DFT results

Q: What does DFT (r2SCAN) give for a monoclinic GeSiO4(0 0 1) slab in #14 (film thickness 7.0 Å)?
A: The electron affinity χ is 3.84 eV.

Q: What does r²SCAN+D4 give for a nanosheet of monoclinic Ga2SeS in #10 (1 layer thick)?
A: The electron affinity χ is 3.62 eV.

Task: estimate the BEEF-vdW result for a monoclinic ScBiSe3(0 1 0) slab in #11 (film thickness 7.9 Å).
Answer: electron affinity χ 4.37 eV

Q: What does hybrid DFT (HSE06) give for a film, in (010) orientation, of PbO2 (ca. 15 Å thick)?
A: The electron affinity χ is 7.50 eV.

Q: What does r²SCAN+SOC give for a monoclinic Rb2WF4Cl2(0 1 0) slab in #12 (film thickness 12.3 Å)?
A: The electron affinity χ is 2.73 eV.

Q: What does r²SCAN+rVV10 give for a rhombohedral CaTiO3(10-11) slab in #148 (film thickness 8.7 Å)?
A: The electron affinity χ is 1.14 eV.

Task: estimate the rVV10 result for a nanosheet of monoclinic HfPtSe2Te2 in #8 (1 layer thick) (remark: doubtful).
Answer: electron affinity χ 4.83 eV

Task: estimate the DFT (r2SCAN) result for a trigonal Tl2CrF6(11-20) slab in #164 (film thickness 8.7 Å).
Answer: electron affinity χ 6.38 eV

Task: estimate the r²SCAN+D3(BJ) result for a nanosheet of monoclinic InGa5Te4S2 in #8 (1 layer thick) (remark: doubtful).
Answer: electron affinity χ 3.70 eV

Task: estimate the v2-sregTM result for an orthorhombic InAlBSb3(0 1 0) slab in #44 (film thickness 4.2 Å).
Answer: electron affinity χ 3.93 eV

Q: What does r²SCAN+rVV10 give for a β-ZnMoO4(0 0 1) slab (film thickness 4.9 Å)?
A: The electron affinity χ is 4.47 eV.

Task: estimate the r²SCAN+SOC result for a hexagonal KZnSb(11-20) slab in #187 (film thickness 9.0 Å).
Answer: electron affinity χ 2.53 eV